Simulation summary

crystal  case  method  remark  result
pristine (001) facet of C54-type TiSi2  surface Si atom (bonded to Si and 4 Ti, and to C of the adsorbate; level with the adsorbate-free surface's top heavy atom) beside reacted hexafluorobutadiene (split into C4F3 (on Si and Ti) and 3 × F (on Ti)), surface concentration Γ = 0.64 nm⁻²  r2SCAN+rVV10  the thin slab distorts; the surface is metastable, as it has a lower form; other products may be lower  Si–Si bond length 2.58 Å; shortest Si–Ti bond 2.62 Å; distance from Si to its farthest bonded Ti neighbor 2.88 Å; silicon–carbon bond distance to the adsorbate 1.90 Å
bare Si(111), with adatoms and rest atoms (2×2)  surface Si atom (bonded to 3 Si, and to Cl of the adsorbate; 1.2 Å below the adsorbate-free surface's top heavy atom) beside reacted HfCl4 (split into Cl3Hf (on Si) and Cl (on Si)), coverage 0.65 per nm²  r2SCAN+rVV10  the real surface's full reconstruction is left out; other products may be lower  Si–Si bond length 2.34 Å; silicon–chlorine bond distance to the adsorbate 2.09 Å